{"formula": "Ba", "sg": "Im-3m", "case": "r2SCAN structure", "xc": "r²SCAN + Boltzmann transport with a constant mean free path", "remark": "this method missed its lab check; the structure isn't fully relaxed", "apparent carrier conc. n_Hall at 295 K (from magnitude of avg. R_H) [×10²² cm⁻³]": 0.980, "ratio of Hall mobility to mean free path (in nm) at 295 K [cm²/(V s)]": 2.50}
{"formula": "B4Rh8Zn5", "sg": "Cmmm", "case": "relaxed using the r2SCAN functional, c the shortest axis and b the longest", "xc": "r²SCAN + Boltzmann transport with a constant mean free path", "remark": "this method missed its lab check; so anisotropic that a polycrystal's value can lie far from the mean", "apparent carrier conc. n_Hall at 295 K (from magnitude of avg. R_H) [×10²² cm⁻³]": 3.65, "ratio of Hall mobility to mean free path (in nm) at 295 K [cm²/(V s)]": 0.917}
{"formula": "Mo5Ge3", "sg": "I4/mcm", "case": "r2SCAN structure", "xc": "r²SCAN + SOC + Boltzmann transport with a constant mean free path", "remark": "the same calculation in r2SCAN missed its lab check", "apparent carrier conc. n_Hall at 295 K (from magnitude of avg. R_H) [×10²² cm⁻³]": 1.93, "ratio of Hall mobility to mean free path (in nm) at 295 K [cm²/(V s)]": 1.88}
{"formula": "BNi4Y", "sg": "P6/mmm", "case": "crystal structure from r2SCAN", "xc": "PBEsol + Boltzmann transport with a constant mean free path", "remark": "the same calculation in r2SCAN missed its lab check; so anisotropic that a polycrystal's value can lie far from the mean", "apparent carrier conc. n_Hall at 295 K (from magnitude of avg. R_H) [×10²² cm⁻³]": 13.8, "ratio of Hall mobility to mean free path (in nm) at 295 K [cm²/(V s)]": 0.287}
{"formula": "MoNiP", "sg": "P-62m", "case": "crystal structure from r2SCAN", "xc": "r²SCAN + SOC + Boltzmann transport with a constant mean free path", "remark": "the same calculation in r2SCAN missed its lab check", "apparent carrier conc. n_Hall at 295 K (from magnitude of avg. R_H) [×10²² cm⁻³]": 1.05, "ratio of Hall mobility to mean free path (in nm) at 295 K [cm²/(V s)]": 3.56}
{"formula": "AgLi2Sn2", "sg": "I41/amd", "case": "crystal structure from r2SCAN", "xc": "LAK + Boltzmann transport with a constant mean free path", "remark": "the same calculation in r2SCAN missed its lab check", "apparent carrier conc. n_Hall at 295 K (from magnitude of avg. R_H) [×10²² cm⁻³]": 0.843, "ratio of Hall mobility to mean free path (in nm) at 295 K [cm²/(V s)]": 3.33}
{"formula": "InPd5Se", "sg": "P4/mmm", "case": "crystal structure from r2SCAN", "xc": "r²SCAN + SOC + Boltzmann transport with a constant mean free path", "remark": "the same calculation in r2SCAN missed its lab check", "apparent carrier conc. n_Hall at 295 K (from magnitude of avg. R_H) [×10²² cm⁻³]": 1.20, "ratio of Hall mobility to mean free path (in nm) at 295 K [cm²/(V s)]": 2.72}
{"formula": "Lu2Pt", "sg": "Pnma", "case": "r2SCAN-relaxed structure, b < a < c", "xc": "PBEsol + Boltzmann transport with a constant mean free path", "remark": "the same calculation in r2SCAN missed its lab check; so anisotropic that a polycrystal's value can lie far from the mean", "apparent carrier conc. n_Hall at 295 K (from magnitude of avg. R_H) [×10²² cm⁻³]": 29.7, "ratio of Hall mobility to mean free path (in nm) at 295 K [cm²/(V s)]": 0.0965}
{"formula": "1T-RhTe2", "sg": "P-3m1", "case": "r2SCAN structure", "xc": "r²SCAN + Boltzmann transport with a constant mean free path", "remark": "this method missed its lab check; without dispersion, so weakly bound layers or chains may lie too far apart", "apparent carrier conc. n_Hall at 295 K (from magnitude of avg. R_H) [×10²² cm⁻³]": 2.91, "ratio of Hall mobility to mean free path (in nm) at 295 K [cm²/(V s)]": 1.55}
{"formula": "CoSi2Y", "sg": "Cmcm", "case": "relaxed using the r2SCAN functional, c the shortest axis and b the longest", "xc": "LAK + Boltzmann transport with a constant mean free path", "remark": "the same calculation in r2SCAN missed its lab check; so anisotropic that a polycrystal's value can lie far from the mean", "apparent carrier conc. n_Hall at 295 K (from magnitude of avg. R_H) [×10²² cm⁻³]": 3.72, "ratio of Hall mobility to mean free path (in nm) at 295 K [cm²/(V s)]": 1.30}
{"formula": "Li2PdSb", "sg": "F-43m", "case": "crystal structure from r2SCAN", "xc": "LAK + Boltzmann transport with a constant mean free path", "remark": "the same calculation in r2SCAN missed its lab check", "apparent carrier conc. n_Hall at 295 K (from magnitude of avg. R_H) [×10²² cm⁻³]": 2.43, "ratio of Hall mobility to mean free path (in nm) at 295 K [cm²/(V s)]": 2.19}
{"formula": "bcc Cs", "case": "crystal structure from r2SCAN", "xc": "r²SCAN + SOC + Boltzmann transport with a constant mean free path", "remark": "the same calculation in r2SCAN missed its lab check", "apparent carrier conc. n_Hall at 295 K (from magnitude of avg. R_H) [×10²² cm⁻³]": 0.816, "ratio of Hall mobility to mean free path (in nm) at 295 K [cm²/(V s)]": 2.44}
{"formula": "CaPtSi", "sg": "P213", "case": "crystal structure from r2SCAN", "xc": "r²SCAN + SOC + Boltzmann transport with a constant mean free path", "remark": "the same calculation in r2SCAN missed its lab check", "apparent carrier conc. n_Hall at 295 K (from magnitude of avg. R_H) [×10²² cm⁻³]": 0.703, "ratio of Hall mobility to mean free path (in nm) at 295 K [cm²/(V s)]": 2.29}
{"formula": "AgSb2Y", "sg": "P4/nmm", "case": "crystal structure from r2SCAN", "xc": "r²SCAN + Boltzmann transport with a constant mean free path", "remark": "this method missed its lab check; may not be converged; the bands' parts of the mean Hall coefficient nearly cancel, so unequal scattering could change even its sign; so anisotropic that a polycrystal's value can lie far from the mean", "apparent carrier conc. n_Hall at 295 K (from magnitude of avg. R_H) [×10²² cm⁻³]": 2.79, "ratio of Hall mobility to mean free path (in nm) at 295 K [cm²/(V s)]": 0.920}
{"formula": "theta-Al2Cu", "sg": "I4/mcm", "case": "crystal structure from r2SCAN", "xc": "r²SCAN + Boltzmann transport with a constant mean free path", "remark": "this method missed its lab check; the bands' parts of the mean Hall coefficient nearly cancel, so unequal scattering could change even its sign", "apparent carrier conc. n_Hall at 295 K (from magnitude of avg. R_H) [×10²² cm⁻³]": 10.4, "ratio of Hall mobility to mean free path (in nm) at 295 K [cm²/(V s)]": 0.766}
{"formula": "cubic antiperovskite AlLa3N", "case": "crystal structure from r2SCAN", "xc": "PBEsol + Boltzmann transport with a constant mean free path", "remark": "the same calculation in r2SCAN missed its lab check; without dispersion, so weakly bound layers or chains may lie too far apart", "apparent carrier conc. n_Hall at 295 K (from magnitude of avg. R_H) [×10²² cm⁻³]": 32.8, "ratio of Hall mobility to mean free path (in nm) at 295 K [cm²/(V s)]": 0.0983}
{"formula": "Ga4LuNi", "sg": "Cmcm", "case": "r2SCAN-relaxed structure, a < c < b", "xc": "LAK + Boltzmann transport with a constant mean free path", "remark": "the same calculation in r2SCAN missed its lab check; so anisotropic that a polycrystal's value can lie far from the mean", "apparent carrier conc. n_Hall at 295 K (from magnitude of avg. R_H) [×10²² cm⁻³]": 3.85, "ratio of Hall mobility to mean free path (in nm) at 295 K [cm²/(V s)]": 1.04}
{"formula": "naldrettite (Pd2Sb)", "case": "r2SCAN-relaxed structure, a < c < b", "xc": "r²SCAN + SOC + Boltzmann transport with a constant mean free path", "remark": "the same calculation in r2SCAN missed its lab check", "apparent carrier conc. n_Hall at 295 K (from magnitude of avg. R_H) [×10²² cm⁻³]": 3.50, "ratio of Hall mobility to mean free path (in nm) at 295 K [cm²/(V s)]": 0.629}
{"formula": "Hg4Pt", "sg": "Im-3m", "case": "crystal structure from r2SCAN", "xc": "LAK + Boltzmann transport with a constant mean free path", "remark": "the same calculation in r2SCAN missed its lab check", "apparent carrier conc. n_Hall at 295 K (from magnitude of avg. R_H) [×10²² cm⁻³]": 0.418, "ratio of Hall mobility to mean free path (in nm) at 295 K [cm²/(V s)]": 4.54}
{"formula": "Nb3Si", "sg": "I-4", "case": "crystal structure from r2SCAN", "xc": "HSE06 + Boltzmann transport with a constant mean free path", "remark": "the same calculation in r2SCAN missed its lab check", "apparent carrier conc. n_Hall at 295 K (from magnitude of avg. R_H) [×10²² cm⁻³]": 2.06, "ratio of Hall mobility to mean free path (in nm) at 295 K [cm²/(V s)]": 0.756}
{"formula": "Ge4Y3", "sg": "Cmcm", "case": "crystal structure from r²SCAN, cell edges a, b, c in order of increasing length", "xc": "r²SCAN + SOC + Boltzmann transport with a constant mean free path", "remark": "the same calculation in r2SCAN missed its lab check", "apparent carrier conc. n_Hall at 295 K (from magnitude of avg. R_H) [×10²² cm⁻³]": 0.906, "ratio of Hall mobility to mean free path (in nm) at 295 K [cm²/(V s)]": 2.35}
{"formula": "PdSb2", "sg": "Pa-3", "case": "r2SCAN structure", "xc": "r²SCAN + Boltzmann transport with a constant mean free path", "remark": "this method missed its lab check; the bands' parts of the mean Hall coefficient nearly cancel, so unequal scattering could change even its sign", "apparent carrier conc. n_Hall at 295 K (from magnitude of avg. R_H) [×10²² cm⁻³]": 0.849, "ratio of Hall mobility to mean free path (in nm) at 295 K [cm²/(V s)]": 2.40}
{"formula": "Al2Hf6Pt", "sg": "P-62m", "case": "crystal structure from r2SCAN", "xc": "r²SCAN + Boltzmann transport with a constant mean free path", "remark": "this method missed its lab check; so anisotropic that a polycrystal's value can lie far from the mean", "apparent carrier conc. n_Hall at 295 K (from magnitude of avg. R_H) [×10²² cm⁻³]": 1.44, "ratio of Hall mobility to mean free path (in nm) at 295 K [cm²/(V s)]": 2.98}
{"formula": "Al5W", "sg": "P6322", "case": "r2SCAN structure", "xc": "r²SCAN + SOC + Boltzmann transport with a constant mean free path", "remark": "the same calculation in r2SCAN missed its lab check", "apparent carrier conc. n_Hall at 295 K (from magnitude of avg. R_H) [×10²² cm⁻³]": 1.72, "ratio of Hall mobility to mean free path (in nm) at 295 K [cm²/(V s)]": 1.47}